Calculated properties

ordered Cs0.4Li0.6Br (space group C2/m), point defect Te_Br (4-fold site), 1 in 15 by r2SCAN+D3(BJ) → net spin moment of the cell 1 μB, largest spin moment on one atom 0.334 μB
4H-SnS2, point defect Cu_Sn, 1 in 8 by Hartree-Fock → net spin moment of the cell 1 μB, largest spin moment on one atom 1.051 μB
TiAg2K2Se4 (space group C222), neutral point defect Se_Ag (site 2 of 2), 36-atom cell by r2SCAN+rVV10 → net spin moment of the cell 1 μB, largest spin moment on one atom 0.186 μB
ScRbGeCl6 (space group P312), neutral point defect Va_Cl, 27-atom cell by r2SCAN → net spin moment of the cell 1 μB, largest spin moment on one atom 0.298 μB
Cu2AgPS4 (space group Pmn21), point defect Sb_S (site 1 of 3), 1 in 16 by mBEEF → net spin moment of the cell 0.998 μB, largest spin moment on one atom 0.181 μB
B-Nb2O5 (space group C2/c), point defect Ge_Nb, 1 in 8 by r2SCAN → net spin moment of the cell 1 μB, largest spin moment on one atom 0.748 μB
ordered Hf0.25Zr0.75O2 (space group C222), point defect Y_Zr (site 1 of 2), 1 in 12 by PBEsol (remark: doubtful: the moment doesn't fit the electron count, so bands are partly filled on this k-mesh) → net spin moment of the cell 0.893 μB, largest spin moment on one atom 0.086 μB
Ti2HfSiO8 (space group Cmm2), vanadium incorporated on the titanium sublattice (site 2 of 2), 1 in 4 by SCAN+rVV10 → net spin moment of the cell 1 μB, largest spin moment on one atom 0.957 μB
Ga5InS6 (space group P3m1), point defect Ge_In, 1 in 4 by MS-B86bl (remark: doubtful: the moment doesn't fit the electron count, so bands are partly filled on this k-mesh) → net spin moment of the cell 0.774 μB, largest spin moment on one atom 0.156 μB
ScAl2N3 (space group I-4m2), Si substituting for Al, 1 in 10 by HSE06 (remark: doubtful) → net spin moment of the cell 0.000 μB, largest spin moment on one atom 0.000 μB
CrNi7 (space group P-6m2), Cu substituting for Ni (site 1 of 3), 1 in 21 by r2SCAN (remark: doubtful) → net spin moment of the cell 19.95 μB
ordered In0.625Al0.375N (space group Pm), neutral point defect Va_In (site 2 of 4), 32-atom cell by PBEsol → net spin moment of the cell 3 μB, largest spin moment on one atom 0.490 μB
AlCoAg2F7 weberite, point defect O_F (next to 2 Co), 1 in 28 by PBEsol → net spin moment of the cell 13 μB, largest spin moment on one atom 2.675 μB
VZr2S4Te2 (space group Cm), neutral point defect H_i, 27-atom cell by HISS → net spin moment of the cell 5.006 μB, largest spin moment on one atom 1.892 μB
Ag3NbS4 (space group P-43m), Zn substituting for Ag, 1 in 12 by r2SCAN → net spin moment of the cell 1 μB, largest spin moment on one atom 0.286 μB
MnBaS2O8 (space group R-3), neutral point defect Mn_S, 36-atom cell by PBEsol (remark: doubtful: the cell isn't fully relaxed) → net spin moment of the cell 16 μB, largest spin moment on one atom 4.018 μB